We ran revPBE on Cs2MnH5F [#107] (remark: doubtful) and found that its harmonic mean of the directional hole effective masses is 3.314 m_0.
When Ta3MoS6 [#146] is calculated with SCAN, the DOS within ~0.4 eV of E_F is 0.506 states/eV per atom.
When the (11-20) surface of ScCuTe2 [P3m1] (8.5 Å film) is calculated with HSE03, the theoretical E_g (direct) is 1.706 eV.
When a neutral I-on-As antisite in MoAsI [P63mc] (24-atom cell, from the pure elements) is calculated with DFT (LDA) (remark: doubtful: it includes the strain energy of another functional's geometry), the E_f is -0.15 eV.
When a sheet of SnPtSSe3 [Pm] (4 layers) is calculated with r²SCAN+rVV10 (remark: doubtful), the valence band maximum below the vacuum level is 5.04 eV.
We ran PET-OMAD-S (machine-learned potential) on C_N (next to 2 Nb and 4 Ta) in TaNbN2 [#25] (1/16 substitution) and found that its ΔE_sub is 1.67 eV.
When the (010) surface of SnSiO4 [Cmmm] (6.4 Å film) is calculated with PBE0@PBE, the valence band maximum below the vacuum level is 9.26 eV.
When F_O (3-fold site) in ZrGeO4 [#22] (+1.5% biaxial strain in the (110) plane (indexed on the ordered cell), 1 in 20) is calculated with DFT-r2SCAN (remark: doubtful: it includes the strain energy of another functional's geometry), the ΔE_sub is 0.59 eV.